## gaseous Ti(CH2SiMe3)Cl3, name: trichloro(trimethylsilylmethyl)titanium
binary-encounter-Bethe (BEB) theory on Hartree-Fock orbitals with an ωB97M-V threshold results
remark: not checked against measurements; Hartree-Fock's electronic state may differ from DFT's
10 eV total electron ionisation (EI) cross-section: 0.00176 Å²
12 eV total electron ionisation (EI) cross-section: 0.240 Å²
15 eV total electron ionisation (EI) cross-section: 2.28 Å²
20 eV total electron ionisation (EI) cross-section: 8.57 Å²
30 eV total electron ionisation (EI) cross-section: 17.2 Å²
50 eV total electron ionisation (EI) cross-section: 24.3 Å²

## an isolated pair of neutral O and V atoms, lowest electronic state found, relative to the separate atoms
scalar-relativistic r2SCAN results
remark: not checked against measurements; r2SCAN's free V atom has a configuration that isn't the lowest in CCSD(T)
energy relative to the separated atoms at R = 1.3 Å: -3.546 eV
energy relative to the separated atoms at R = 1.4 Å: -5.621 eV